Formula  Case  Theory  Remark  Thermodynamic threshold (T = 0 K) [eV]
the gas-phase dissociative electron attachment e⁻ + HF → F + H⁻  -  CCSD(T)//ωB97X-D3(BJ)  not checked against measurements  5.08
gas-phase dissociative electron attachment e⁻ + 1,3,5-C6H3F3 → C6H2F3⁻ (SMILES Fc1[c]c(F)cc(F)c1) + H  parent molecule: 1,3,5-trifluorobenzene  B2GP-PLYP-D3(BJ)//ωB97X-D3(BJ)  not checked against measurements  2.43
breakup of a free Y(SH) molecule into atomic yttrium and SH⁻ on electron capture  -  PBE0-D3(BJ)//ωB97X-D3(BJ)  not checked against measurements; an atom's spin-orbit lowering may be too small  1.61
gas-phase dissociative ionization e⁻ + BH2(OiPr) → BH(OiPr)⁺ + H + 2 e⁻  -  ωB97M-V//ωB97X-D3(BJ)  not checked against measurements  10.32
the gas-phase dissociative ionization e⁻ + WOBr2 → WOBr⁺ + Br + 2 e⁻  -  B2GP-PLYP-D3(BJ)//ωB97X-D3(BJ)  not checked against measurements; a ground state's spin is unsure  12.41
the gas-phase dissociative electron attachment e⁻ + TaO(OH)3 → TaO(OH)2 + OH⁻  -  ωB97M-V//ωB97X-D3(BJ)  not checked against measurements  3.78
gas-phase ion-pair formation e⁻ + FeCp(SiH3)(CO) → Fe(SiH3)(CO)⁺ + Cp⁻ + e⁻  -  PBE0-D3(BJ)//ωB97X-D3(BJ)  not checked against measurements; a ground state's spin is unsure  9.03
gas-phase dissociative electron attachment e⁻ + Si(nBu)F3 → Si(nBu)F2⁻ + F  -  r2SCAN-D4//ωB97X-D3(BJ)  not checked against measurements  5.47
gas-phase dissociative ionization e⁻ + NiCpH → NiCp + H⁺ + 2 e⁻  -  ωB97M-V//ωB97X-D3(BJ)  not checked against measurements  16.20
gas-phase dissociative electron attachment e⁻ + SbH2(iPr) → SbH2⁻ + iPr  -  r2SCAN-D4//ωB97X-D3(BJ)  not checked against measurements  0.59
gas-phase dissociative electron attachment e⁻ + In(O)Me → InMe⁻ + O  -  PBE0-D3(BJ)//ωB97X-D3(BJ)  not checked against measurements  3.07
gas-phase dissociative electron attachment e⁻ + Se(SiMe3)2 → Se(SiMe3) + SiMe3⁻  -  r2SCAN-D4//ωB97X-D3(BJ)  not checked against measurements  2.72
CI2⁺ + I + 2e⁻ channel in electron ionization of gaseous CI3  -  PBE0-D3(BJ)//ωB97X-D3(BJ)  not checked against measurements  10.10
I⁻ production by DEA to gas-phase SiBrI with SiBr as the neutral fragment  -  CCSD(T)//ωB97X-D3(BJ)  not checked against measurements  -0.12
the gas-phase dissociative ionization e⁻ + BCl2(OSiMe3) → BCl2⁺ + OSiMe3 + 2 e⁻  -  ωB97M-V//ωB97X-D3(BJ)  not checked against measurements  13.77
the gas-phase ion-pair formation e⁻ + C2F6 → CF3⁺ + CF3⁻ + e⁻  parent molecule: hexafluoroethane  CCSD(T)//ωB97X-D3(BJ)  not checked against measurements  11.46